DFT results

Formula & Symmetry & System & Functional & Remark & Formation energy [eV] \\
\hline
Co$_{4}$PtNi$_{3}$ & Pmma & neutral platinum antisite on the cobalt site (site 1 of 2), relative to the pure elements, supercell of 32 atoms & PBEsol & - & 0.09 \\
MgRh$_{4}$Al$_{3}$ & P4/mmm & neutral magnesium vacancy, relative to the pure elements, supercell of 32 atoms & r²SCAN & - & 2.70 \\
ordered Zr$_{0.25}$Ti$_{1.75}$C & Pm & neutral titanium vacancy (site 3 of 5), relative to the pure elements, supercell of 36 atoms & PBEsol & - & 4.78 \\
Hf$_{2}$Pd$_{9}$Bi & P4/mmm & neutral carbon at an interstitial site, relative to the pure elements, supercell of 24 atoms & r²SCAN+SOC & doubtful: it includes the strain energy of another functional's geometry & 2.73 \\
Ba$_{2}$RhPdGa & P4/nmm & neutral gallium vacancy, relative to the pure elements, supercell of 30 atoms & PBEsol & - & 2.29 \\
CdO & P6$_{3}$mc & neutral oxygen vacancy (site 1 of 2), 32-site supercell, μ_O at the O-rich limit & r²SCAN+D3(BJ) & - & 2.70 \\
Hf$_{3}$RuCu$_{2}$ & P4/mmm & neutral hafnium vacancy (next to 8 Cu), relative to the pure elements, supercell of 24 atoms & PBEsol & - & 2.35 \\
CdHgZn$_{3}$Te$_{5}$ & P1 & neutral native mercury interstitial, relative to the pure elements, supercell of 30 atoms & r²SCAN & - & 1.85 \\
La3Rh2Pt7 & C2/m & neutral Rh interstitial, 36-atom cell, from the pure elements & r²SCAN & - & 1.70 \\
In$_{6}$P$_{2}$As$_{3}$Sb & Pmm2 & neutral indium vacancy (site 4 of 4), relative to the pure elements, supercell of 24 atoms & r²SCAN & doubtful & 3.05 \\
Ag2AuGaF6 & C2/m & neutral F vacancy (2-fold site), 30-atom cell, from the pure elements & SevenNet-l3i5 (machine-learned potential) & - & 2.96 \\
FeGaAl & I4mm & neutral iron antisite on the gallium site, relative to the pure elements, supercell of 27 atoms & r²SCAN & doubtful: the cell, or its vacuum, may be too small for this result & 0.45 \\
CsLiMnTe$_{2}$ & I$\bar{4}$m2 & neutral manganese vacancy, relative to the pure elements, supercell of 45 atoms & HSE06 & not the ground state; doubtful: it includes the strain energy of another functional's geometry & 3.29 \\
LiCoPO$_{4}$ & C2/c & neutral cobalt antisite on the lithium site, relative to the pure elements, supercell of 42 atoms & HSE06 & doubtful: it includes the strain energy of another functional's geometry & 3.47 \\
Al$_{5}$As$_{3}$Se$_{3}$ & Pm & neutral hydrogen at an interstitial site, relative to the pure elements, supercell of 33 atoms & rVV10 & doubtful: it includes the strain energy of another functional's geometry & 1.35 \\
HgGa$_{2}$S$_{2}$Se$_{2}$ & P1 & neutral mercury vacancy, relative to the pure elements, supercell of 35 atoms & r²SCAN+D4 & doubtful: it includes the strain energy of another functional's geometry & 2.47 \\
Mg$_{3}$Ag$_{12}$Al & P4/mmm & neutral magnesium antisite on the silver site (site 4 of 5), relative to the pure elements, supercell of 32 atoms & PBEsol & - & -0.04 \\
Sr3AlO & Pm-3m & neutral Sr vacancy, 40-atom cell, from the pure elements & MACE-MPA-0 (machine-learned potential) & - & 1.45 \\
Ba$_{3}$AlSn$_{2}$O$_{9}$ & P$\bar{3}$m1 & neutral barium vacancy (site 1 of 2), relative to the pure elements, supercell of 30 atoms & r²SCAN+SOC & doubtful: it includes the strain energy of another functional's geometry & 10.33 \\
Mg$_{2}$Cd$_{2}$S$_{3}$Se & R3m & neutral selenium vacancy, relative to the pure elements, supercell of 32 atoms & SevenNet-l3i5 (machine-learned potential) & - & 2.62 \\
MgV$_{2}$P$_{2}$O$_{10}$ & C2/m & neutral native phosphorus interstitial, relative to the pure elements, supercell of 30 atoms & HSE06 & doubtful: it includes the strain energy of another functional's geometry & 0.96 \\
HfVCo4 & F-43m & neutral Hf vacancy, 24-atom cell, from the pure elements & r²SCAN & doubtful & 3.63 \\
Mo$_{2}$Re$_{2}$S$_{7}$Se & Pm & neutral sulfur vacancy (site 1 of 7), relative to the pure elements, supercell of 24 atoms & rev-vdW-DF2 & doubtful: it includes the strain energy of another functional's geometry & 1.85 \\
HfTi4Se5Te5 & P3m1 & neutral Se vacancy (site 1 of 5), 45-atom cell, from the pure elements & r²SCAN-L & doubtful: it includes the strain energy of another functional's geometry & 2.69 \\
ordered Ta$_{2.5}$Nb$_{0.5}$Rh & P$\bar{4}$m2 & neutral tantalum vacancy (site 1 of 2), relative to the pure elements, supercell of 32 atoms & r²SCAN & - & 3.42 \\
SrZnSb$_{2}$ & I4/mmm & neutral strontium vacancy, relative to the pure elements, supercell of 40 atoms & PBEsol & doubtful & 3.19 \\
HfTiAl2 & P4/mmm & neutral Ti-on-Hf antisite, 32-atom cell, from the pure elements & r²SCAN+SOC & doubtful: it includes the strain energy of another functional's geometry & -0.06 \\
Ga7Te10 & R32 & neutral Ga vacancy (site 3 of 3), 34-atom cell, Ga-rich & PBEsol & - & 1.64 \\
CuCd2InSe4 & Cm & neutral Cu-on-Cd antisite (site 1 of 2), 32-atom cell, from the pure elements & r²SCAN+D3(BJ)-ATM & - & 1.21 \\
WMo$_{3}$S$_{4}$Te$_{4}$ & Pmm2 & neutral sulfur vacancy (next to 3 Mo), relative to the pure elements, supercell of 24 atoms & HSE06 & doubtful: it includes the strain energy of another functional's geometry & 3.18 \\
Zr$_{4}$CoGa & P4/mcc & neutral zirconium antisite on the gallium site, relative to the pure elements, supercell of 24 atoms & PBEsol & - & 1.83 \\
Ag$_{3}$GaBi$_{3}$S$_{8}$ & R$\bar{3}$m & neutral oxygen at an interstitial site, relative to the pure elements, supercell of 30 atoms & r²SCAN+D3(BJ)-ATM & - & -0.60 \\